Simulation summary

Mg2YPd2 in I4/mmm
functional: PBEsol
lowest ω$_{opt}$(Γ) (< 0 if imaginary): 94.03 cm⁻¹

Ba$_2$Au$_2$CoO$_2$Se$_2$ in I4/mmm, No. 139
functional: r2SCAN
remark: doubtful
E$_f$: -1.34 eV atom⁻¹